Calculations on TiIr (space group Pmma) with r²SCAN (remark: without LO-TO splitting) yield a highest optical phonon frequency at Γ of 268 1/cm. With HSE, we obtain for Pt2Nb (space group Immm) (+1% uniaxial strain along [010]) (remark: without LO-TO splitting) a highest optical phonon frequency at Γ of 197 1/cm. Calculations on CsI2 (space group C2/m) (+4.5% shear strain between [010] and [100]) with HSE (remark: without LO-TO splitting) yield a highest optical phonon frequency at Γ of 170 1/cm. With GGA-PBEsol, we obtain for CsAuS (space group Cmcm) (remark: without LO-TO splitting) a highest optical phonon frequency at Γ of 330 1/cm. With PET-MAD-S 1.6 (machine-learned potential), we obtain for MoTa2N3 (space group R32) (+2% uniaxial strain along [0001], other dimensions held) (remark: without LO-TO splitting) a highest optical phonon frequency at Γ of 512 1/cm. With r²SCAN, we obtain for BaSr3Zn2 (space group P4mm) (-1% uniaxial strain along [001]) (remark: without LO-TO splitting) a highest optical phonon frequency at Γ of 115 1/cm. With r²SCAN, we obtain for SnHgLi2SeTe3 (space group Cm) (+2.4% uniaxial strain along [010], other dimensions held) (remark: without LO-TO splitting) a highest optical phonon frequency at Γ of 332 1/cm. With GGA-PBEsol, we obtain for HgPb3Te4 (space group P4/mmm) (remark: without LO-TO splitting) a highest optical phonon frequency at Γ of 113 1/cm.